{"compound": "non-crystalline 85.1TiO2·6.4Nb2O5·8.5PbO", "method": "r2SCAN+rVV10", "remark": "a learned potential made the glass; this method failed its lab check; its conductivities tend to be low", "Allen-Feldman thermal conductivity at 600 K [W/mK]": 1.22}